Simulation summary

- Li5Mn2P3O6 in P2: DFT-HSE06 theoretical Eg (direct) 1.34 eV, D_calc 2.76 g/cm3, energy relative to competing phases 57 meV per atom